Computed values

r²SCAN ΔSCF on r²SCAN+rVV10 geometries predicts that a C atom (bonded to H, 2 C and Ti; one of 5 alike) of gaseous (cyclopentadienyl)trimethoxotitanium (TiCp(OMe)3) (isolated molecule) has an EB(C 1s) (E_vac = 0, calibrated to one experimental line) of 290.24 eV, an EB(C 1s) − EB(C 1s of C bonded to 4 H in gas-phase CH4) of -0.60 eV, a C 1s binding-energy shift excluding final-state relaxation, relative to C coordinated to 4 H in gaseous CH4 of 0.99 eV and a final-state contribution to the C 1s core-level shift relative to C bonded to 4 H in gas-phase CH4 of -1.59 eV. PBEsol ΔSCF on r²SCAN+rVV10 geometries gives a C atom (in CH3; bonded to 3 H, and to Si of the surface) of reacted AlMe2(OiPr) (split into C4H10AlFO (with F from the slab, on F) and CH3 (on Si)) on β-Si3N4(0001) with 6.0 F and 6.0 NH per nm² (coverage = 0.67/nm2) (remark: its lab check passed, but had no case like this; other products may be lower) a binding energy Eb of the carbon 1s level with respect to the vacuum level of the surface without adsorbates (calibrated to one measured line) of 289.22 eV. r²SCAN ΔSCF on r²SCAN+rVV10 geometries predicts that a C atom (bonded to 3 H and N; one of 8 alike) of intact adsorbed Hf(NMe2)4 on clean Ru(0001) surface (coverage = 0.99/nm2) (remark: its lab check passed, but had no case like this) has a BE(C 1s) relative to the Fermi edge with single-line experimental calibration of 285.51 eV. PBEsol ΔSCF on r²SCAN+rVV10 geometries gives a C atom (bonded to 3 H and N; one of 3 alike) of intact adsorbed NMe3 on clean Si-Co-Si trilayer-terminated CoSi2(111) (coverage = 0.91/nm2) (remark: its lab check passed, but had no case like this) a BE(C 1s) relative to the Fermi edge with single-line experimental calibration of 285.78 eV. r²SCAN ΔSCF on r²SCAN+rVV10 geometries gives a C atom (in C4F2; bonded to F and C, and to N of the surface) of reacted hexafluorobutadiene (split into C4F2 (on N and Ta) and 4 × F (on Ta)) on structurally distorted (100)-oriented cubic TaN with a bare surface (coverage = 0.65/nm2) (remark: its lab check passed, but had no case like this; the thin slab distorts; the surface is metastable, as it has a lower form; the slab is probably too thin, so it may be 0.4 eV off; other products may be lower) a BE(C 1s) relative to the Fermi edge with single-line experimental calibration of 286.68 eV. RPBE ΔSCF on r²SCAN+rVV10 geometries gives a C atom (bonded to 3 H and N; one of 4 alike) of intact adsorbed SiMe2(NMe2)2 on bare NiAl(110) (coverage 1.08 per nm²) (remark: its lab check passed, but had no case like this; the hole is probably overscreened in this small cell) a BE(C 1s) relative to the Fermi edge with single-line experimental calibration of 286.10 eV. HSE06 ΔSCF on r²SCAN+rVV10 geometries predicts that a C atom (bonded to 3 H and C; C-C 1.52 Å) of intact adsorbed AlMe2(OiPr) on pristine surface of amorphous InGaZnO4 (coverage = 0.86/nm2) (remark: its lab check passed, but had no case like this; one small patch, and a learned potential made the glass) has a binding energy Eb of the carbon 1s level with respect to the vacuum level of the surface without adsorbates (calibrated to one measured line) of 290.06 eV. PBEsol ΔSCF on r²SCAN+rVV10 geometries gives a C atom (in C3H9O3Si; bonded to 3 H and Si; one of 2 alike) of the adsorbed product of the step O-SiMe3* + O3 → O-SiMe2(OOOMe)* (earlier: SiMe3(NMe2) binds at O-H and loses NMe2 as HNMe2) on α-cristobalite SiO2(101) with 4.9 single silanols per nm² (coverage 0.61 per nm²) (remark: its lab check passed, but had no case like this; the product may have lower forms) a binding energy Eb of the carbon 1s level with respect to the vacuum level of the surface without adsorbates (calibrated to one measured line) of 289.89 eV. RPBE ΔSCF on r²SCAN+rVV10 geometries predicts that a C atom (bonded to N and 2 C; C-N 1.38 Å, C-C 1.40 to 1.41 Å) of gaseous benzotriazole (one molecule in free space) has an EB(C 1s) (E_vac = 0, calibrated to one experimental line) of 291.04 eV and an EB(C 1s) − EB(C 1s of C bonded to 4 H in gas-phase CH4) of 0.20 eV. PBEsol ΔSCF on r²SCAN+rVV10 geometries predicts that a C atom (in C3H6O2; bonded to 2 H and 2 C) of reacted EtCOOH (inserted into a surface Si-Si bond) on Si(100)-2×1 surface saturated with H–Si–Si–OH dimers, all oriented the same way within a row (coverage = 0.85/nm2) (remark: other products may be lower) has a binding energy Eb of the carbon 1s level with respect to the vacuum level of the surface without adsorbates (calibrated to one measured line) of 289.51 eV. RPBE ΔSCF on r²SCAN+rVV10 geometries predicts that a C atom (bonded to 2 H, C and Ru) of gaseous dicarbonyl(cyclopentadienyl)(ethyl)ruthenium (RuCpEt(CO)2) (one molecule in free space) (remark: its lab check passed, but lacked some of these elements) has an EB(C 1s) (E_vac = 0, calibrated to one experimental line) of 289.40 eV and an EB(C 1s) − EB(C 1s of C bonded to 4 H in gas-phase CH4) of -1.44 eV. HSE06 ΔSCF on r²SCAN+rVV10 geometries predicts that a C atom (in C3H9Si; bonded to 3 H and Si; one of 3 alike) of the adsorbed product of the step SiMe3(NMe2) → SiMe3* + NMe2* on bare InP(110) (coverage 0.68 per nm²) (remark: its lab check passed, but had no case like this; the product may have lower forms) has a binding energy Eb of the carbon 1s level with respect to the vacuum level of the surface without adsorbates (calibrated to one measured line) of 288.85 eV.